Task: estimate the r2SCAN-D4//ωB97X-D3(BJ) result for the gas-phase dissociative electron attachment e⁻ + CoCp(C4H6) → Co(C4H6) + Cp⁻ (ligand: butadiene) (remark: not checked against measurements; the double hybrid and the other functionals disagree; a ground state's spin is unsure).
Answer: thermochemical threshold at 0 K 2.54 eV

Task: estimate the transition-state theory on RPBE with r2SCAN+rVV10's prefactor result for a single Sn adatom on the Mo(211) surface (remark: the same calculation in r2SCAN+rVV10 missed its lab check on barriers; the prefactor is assumed, and may be tenfold off).
Answer: rate constant kex(25 °C) per path for exchange with a surface atom 1.3e-14 s⁻¹, rate constant kex(100 °C) per path for exchange with a surface atom 2.3e-09 s⁻¹, rate constant kex(250 °C) per path for exchange with a surface atom 0.0023 s⁻¹ and rate constant kex(400 °C) per path for exchange with a surface atom 4.8 s⁻¹

Task: estimate the HSE result for interstitial H near the interface of nitrided SiO2 on Si(110) (9.4 Å into the Si from interface 1, bonded to 2 Si at charge +1, bonded to 1 Si at charge -1, Fermi level at the VBM of Si, against H2 molecules) (remark: one site in one model; not checked against measurements).
Answer: defect formation energy in charge state +1 0.82 eV and defect formation energy in charge state 0 1.73 eV

Task: estimate the PBE0-D3(BJ)//ωB97X-D3(BJ) result for gaseous PCl2(NiPr2) (name: dichloro(diisopropylamino)phosphine) (remark: not checked against measurements; the ion is at best metastable).
Answer: adiabatic IP 8.17 eV

Task: estimate the LAK on r2SCAN geometries result for an In atom (bonded to 6 O at 2.14 to 2.28 Å) in In-Zn-O in the amorphous phase (In:Zn at. ratio 1:1) (defect-free, quenched sample 7) (remark: such values missed their lab check, which had only other elements; a learned potential made the glass).
Answer: nuclear quadrupole interaction constant C_Q(¹¹⁵In) 123 MHz

Task: estimate the LAK with a full core hole on r2SCAN geometries result for an O atom (neighbours Zn at 1.89 Å (which has 4 O), Zn at 1.92 Å (4 O), Zn at 1.96 Å (4 O), Zn at 2.04 Å (5 O); 3.36 Å from the defect) at an O vacancy (charge +2; the missing O was bonded to 4 Zn; nearest metals Zn at 1.7 Å, Zn at 2.1 Å, Zn at 2.9 Å, Zn at 2.9 Å and Zn at 3.0 Å) in amorphous In-Zn oxide (In:Zn = 1:5) (remark: such values missed their lab check; a learned potential made the glass).
Answer: O K-edge XANES onset shift (same atom, with defect minus without) -0.31 eV and O K-edge NEXAFS centroid shift referenced to the same atom without the defect 0.35 eV

Task: estimate the r2SCAN + one-dimensional multiphonon theory with HSE06 coupling result for B on C's site next to a vacancy of Si in 4H-SiC (P63mc) (on the hexagonal site of C and the quasi-cubic site of Si, net spin 1 μB at charge -2 and 0 μB at charge -3) (remark: the same atoms are lower as another defect; such values missed their lab check badly, and real capture can be far faster).
Answer: σn (direct multiphonon, 300 K, q = -2) 5.5e-20 cm²

Task: estimate the binary-encounter-Bethe (BEB) theory on G0W0 levels//ωB97X-D3(BJ) result for gaseous B(AsH3) (name: (arsine)boron) (remark: this method missed its lab check).
Answer: maximum total electron-impact ionization cross section 8.42 Å²